Simulation summary

[DFT-r2SCAN] Cd4HgZnSe6 (cadmium mercury zinc selenide) (P3m1, #156): lowest optical phonon at the zone centre (negative if imaginary) = 15.75 cm⁻¹
[PET-OMat-S (machine-learned potential)] VTa2Se4 (vanadium tantalum selenide) (C2/m, #12): lowest optical phonon at the zone centre (negative if imaginary) = 82.02 cm⁻¹
[PET-OMat-S (machine-learned potential)] Sc2AgMg (Cmcm): lowest optical phonon at the zone centre (negative if imaginary) = 47.91 cm⁻¹
[DFT-PBEsol] Al4As3InSb2 (I-4m2, #119): lowest optical phonon at the zone centre (negative if imaginary) = 48.86 cm⁻¹
[MACE-MPA-0 (machine-learned potential)] intermetallic Mn2RuIn (F-43m, #216): lowest optical phonon at the zone centre (negative if imaginary) = 148.6 cm⁻¹
[r2SCAN+D3(BJ)] SbCl5 (P21/c): lowest optical phonon at the zone centre (negative if imaginary) = 19.76 cm⁻¹
[DFT-PBEsol] FePdAl2 (P4/mmm): lowest optical phonon at the zone centre (negative if imaginary) = 147.3 cm⁻¹
[DFT-PBEsol] intermetallic Ba2Au2Sn (C2/c, #15): lowest optical phonon at the zone centre (negative if imaginary) = 39.34 cm⁻¹